Calculated properties

rhombohedral ordered Mg₀.₈Cd₀.₂Te (space group R3m, no. 160), (11-20)-oriented surface, 9.1 Å thick film by PBEsol → surface energy 0.3 J/m2
monoclinic In₂Ga₂STe₅ (space group Cm, no. 8), (010)-oriented surface, 8.3 Å thick film by optPBE-vdW (remark: doubtful: it includes the strain energy of another functional's geometry) → surface energy 0.3 J/m2
RhZnSb (space group F-43m), (110) surface, 17.1 Å film by PBEsol → surface energy 1.1 J/m2
Zr2PtSi2 (space group P4/mbm), (100) surface, 9.5 Å film by r2SCAN → surface energy 2.0 J/m2